DFT results

Calculations on In3PSb2 (Pmm2) with DFT-r2SCAN yield a ΔE$_{f}$ of -0.25 eV per atom.
With DFT-PBEsol, we obtain for NaBa$_{2}$ReO$_{6}$ (Fm-3m) a ΔE$_{f}$ of -2.35 eV per atom.